Computed values

Ta2VWN4 (P3m1, trigonal), (0001) in-plane biaxial strain of -3.6%, no out-of-plane cell relaxation / PET-OMat-S (machine-learned potential) / energy relative to the unstrained cell 73.12 meV/atom / mean in-plane stress, positive in tension -34.26 GPa
Sc2H2FBr3 (P3m1, trigonal), +2.25% shear deformation between [11-20] and [0001] / BEEF-vdW / energy relative to the unstrained cell 0.096 meV/atom / shear stress 0.070 GPa
Ca2Cu6P5 (I4/mmm, tetragonal), (001) in-plane biaxial strain of -1.6% / CHGNet 0.3.0 (machine-learned potential) / energy relative to the unstrained cell 2.318 meV/atom / mean in-plane stress, positive in tension -1.458 GPa
MnFe3PtNi3 (Cm, monoclinic), +3.6% shear deformation between [010] and [001] / DFT-r2SCAN (remark: not the ground state; doubtful) / energy relative to the unstrained cell 3.727 meV/atom / shear stress 2.694 GPa
Nb5Ag (Cmmm, orthorhombic), +0.8% [001] uniaxial strain / SevenNet-l3i5 (machine-learned potential) / energy relative to the unstrained cell 0.173 meV/atom / uniaxial stress, positive in tension 0.382 GPa
BaAg2GeSe3S (Cm, monoclinic), (010) in-plane biaxial strain of -1.5% / PET-MAD-S 1.6 (machine-learned potential) / energy relative to the unstrained cell 2.452 meV/atom / mean in-plane stress, positive in tension -1.024 GPa
Sb2InSn (P4/mmm), -1% biaxial strain in the (001) plane / r2SCAN-L (remark: doubtful) / energy relative to the unstrained cell 3.117 meV/atom
MnCo4Al5 (P4/mmm, tetragonal), +1.5% strain along the [100] axis, no transverse cell relaxation / PET-OMat-S (machine-learned potential) / energy relative to the unstrained cell 2.137 meV/atom / uniaxial stress, positive in tension 3.729 GPa
Hg3S2Se (P63mc, hexagonal), (0001) in-plane biaxial strain of +1% / DFT-PBEsol / energy relative to the unstrained cell 1.429 meV/atom / mean in-plane stress, positive in tension 0.888 GPa
MgRhCo2C (P4/mmm, tetragonal), (001) in-plane biaxial strain of +0.75% / DFT-PBEsol / energy relative to the unstrained cell 1.777 meV/atom / mean in-plane stress, positive in tension 3.440 GPa
HgIn4As4Se (R3m, rhombohedral), +2.25% shear deformation between [0001] and [1-100] / DFT-PBEsol / energy relative to the unstrained cell 0.911 meV/atom / shear stress 0.456 GPa
nevskite (BiSe) (P-3m1, trigonal), -1.5% [1-100] uniaxial strain / SevenNet-l3i5+D3(BJ) (machine-learned potential) / energy relative to the unstrained cell 0.622 meV/atom / uniaxial stress, positive in tension -0.443 GPa